{"compound": "GaAlSb2", "space_group": "P-4m2", "system": "interstitial Ag, an ordered alloy", "method": "DD-RSH-CAM", "remark": "the guest may have taken a host atom's site", "shortest Ag–Ga separation, defect charge -1 [Å]": 2.58}